Computed values

Calculations on Ce3HfO8 (space group #123) (under 4.5 GPa) with DFT (PBE) (remark: doubtful) yield an electron effective mass of 7.23 m_e.
Calculations on YSc2InN4 (space group #139) (+6.75% [110]/[001] shear strain) with AM05 (remark: without LO-TO splitting) yield a highest zone-center phonon of 542 cm-1.
Calculations on WMoCrN3 (space group #155) with HSE03 yield a largest spin moment on one atom of 2.595 μB.
Calculations on HfZrN2 (space group Amm2) with DFT-LDA yield a density of states within about 0.4 eV of the Fermi level of 0.254 states/eV per atom.
Calculations on MgZnGaAl3O8 (space group R3m) (-1.6% biaxial strain in the (0001) plane) with DFT (PBEsol) yield a calculated band gap of 4.0 eV.
Calculations on Mg3Sb2 (space group P-3m1) (-1.6% uniaxial strain along [0001]) with DFT (PBEsol) yield a lattice constant a of 4.572 Å, a lattice constant c of 7.065 Å, a density of 4.109 g/cm³, a mean distance to the nearest neighbour of 2.875 Å, a shortest distance from Sb to its first shell of neighbours of 2.826 Å and a longest distance from Sb to its first shell of neighbours of 3.073 Å. Measurements on unstrained Mg3Sb2 (α, La2O3 type, P-3m1) find a = 4.582, c = 7.243 Å. Measurements on unstrained Mg3Sb2 (α, P-3m1) find a density of 4.088 g/cm³.
With DFT-LDA, we obtain for Ge2BiAsTe5 (space group #156) (remark: doubtful: the gap is so narrow that the bands may be inverted) an electron effective mass of 0.10 m_e.
Calculations on Cd2LiGe (space group #216) with r2SCAN meta-GGA (remark: doubtful) yield a volume of 19 Å³/atom.